LaCu2GeP (P4/nmm, No. 129) / r2SCAN / optical reflectivity R at 450 nm 50 % / optical reflectivity R at 550 nm 49 % / optical reflectivity R at 633 nm 46 % / optical reflectivity R at 650 nm 46 %
Ti4SnPN2 (P-6m2, No. 187) / r2SCAN / optical reflectivity R at 450 nm 51 % / optical reflectivity R at 550 nm 52 % / optical reflectivity R at 633 nm 55 % / optical reflectivity R at 650 nm 57 %
U2OsC2 (I4/mmm) / r2SCAN / optical reflectivity R at 450 nm 51 % / optical reflectivity R at 550 nm 54 % / optical reflectivity R at 633 nm 55 % / optical reflectivity R at 650 nm 56 %
CaPd3Ga2 (P6/mmm) / r2SCAN / optical reflectivity R at 450 nm 53 % / optical reflectivity R at 550 nm 67 % / optical reflectivity R at 633 nm 70 % / optical reflectivity R at 650 nm 69 %